{"compound": "trigonal BaO₈Si₂Sr₂Zn", "space_group": "P3̄m1, trigonal", "method": "HSE06", "computed band-gap energy [eV]": 6.25}
{"compound": "trigonal BiBr₆CsSr", "space_group": "P312, trigonal", "system": "-1.6% biaxial strain in the (11-20) plane", "method": "PBEsol+D3(BJ)", "computed band-gap energy [eV]": 3.57}
{"compound": "orthorhombic Nb₃PtTa", "space_group": "Cmmm, orthorhombic", "method": "LDA", "computed band-gap energy [eV]": 0.00}
{"compound": "hexagonal PbZr₃", "space_group": "P6₃/mmc, hexagonal", "method": "HSE06", "computed band-gap energy [eV]": 0.00, "measured": "PbZr3 (A15, Pm-3n): band gap 0 eV (a metal, no gap)"}
{"compound": "NaAgC2", "space_group": "P4/mmm", "method": "DSH+SOC", "computed band-gap energy [eV]": 3.03}
{"compound": "trigonal Cu₃Sc₂Zn", "space_group": "P3̄m1, trigonal", "method": "HSE06", "computed band-gap energy [eV]": 0.00}
{"compound": "tetragonal B₃N₂P", "space_group": "I4̄m2, tetragonal", "system": "-0.8% uniaxial strain along [110]", "method": "r2SCANh", "computed band-gap energy [eV]": 2.08}
{"compound": "CaAuAg", "space_group": "Imma", "system": "on the lattice of CaRhAg", "method": "r2SCAN", "computed band-gap energy [eV]": 0.00}
{"compound": "trigonal Se", "space_group": "P3121", "system": "at 6 GPa", "method": "HSE12", "computed band-gap energy [eV]": 1.01, "measured": "Se (hexagonal, P3121) at ambient pressure: band gap 1.75 eV (approximate value, optical)"}
{"compound": "hexagonal krypton", "space_group": "P6₃/mmc, hexagonal", "system": "at 3 GPa", "method": "HSE12s", "computed band-gap energy [eV]": 9.10, "measured": "Kr (solid, Fm-3m) at ambient pressure: band gap 11.6 eV (single crystal)"}
{"compound": "rhombohedral Se₆Sn₂Zr", "space_group": "R3̄, rhombohedral", "system": "-1.2% biaxial strain in the (0001) plane", "method": "rVV10", "computed band-gap energy [eV]": 0.00}
{"compound": "hexagonal molybdenum dinitride", "space_group": "P6̄m2, hexagonal", "system": "at 4 GPa", "method": "GLLB-SC", "computed band-gap energy [eV]": 1.38}
{"compound": "ZrSi2C3", "space_group": "Imm2", "method": "PBEsol", "computed band-gap energy [eV]": 0.29}
{"compound": "W2VC3", "space_group": "Cm", "method": "HSE06", "computed band-gap energy [eV]": 0.00}
{"compound": "trigonal C₂GeSi₉", "space_group": "P3m1, trigonal", "method": "HSE12", "computed band-gap energy [eV]": 0.00}
{"compound": "tetragonal Ge₄ScV₄Zr₃", "space_group": "I4mm, tetragonal", "method": "r2SCAN+D3(BJ)-ATM", "computed band-gap energy [eV]": 0.00}